DFT results

Formula & Symmetry & Functional & Remark & Result & expt. \\
\hline
bcc chromium & - & vdW-DF2 & - & a-axis length 2.918 angstrom & a = 2.884 Å (bcc, 298 K) \\
Nd$_3$Ga$_3$Ge$_2$O$_{10}$S$_3$ & No. 190 & r²SCAN & - & formation energy from the elements -2.35 eV/atom & - \\
CdI2-type TiCl2 & P-3m1 & vdW-DF-cx & - & a-axis length 3.228 angstrom; unit-cell edge length c 6.347 angstrom & a = 3.561, c = 5.875 Å \\
B20 cobalt monosilicide & No. 198 & rev-vdW-DF2 & - & formation energy from the elements -0.59 eV/atom & formation enthalpy = -100.4 kJ/mol (298 K) \\
Ag$_2$Nb(S$_2$)(P$_2$S$_6$) & No. 62 & LDA & it relaxed far from the starting structure & calculated minimum vertical gap between the valence and conduction bands 1.38 eV & - \\
hexagonal Mn3Ge & P63/mmc & r²SCAN0 & - & net magnetization 1.07 μ_B/atom & Mn3Ge (D0_22, I4/mmm): saturation moment per atom = 0.23 μB (298 K, composition Mn3.4Ge) \\
Rb$_3$Sb$_2$Br$_9$ & No. 164 & LAK & - & formation energy from the elements -1.25 eV/atom & - \\
BaNiF4 & Cmc21 & BLYP & of the electrons alone, at long wavelengths & refractive index 1.71; Δn 0.203 & - \\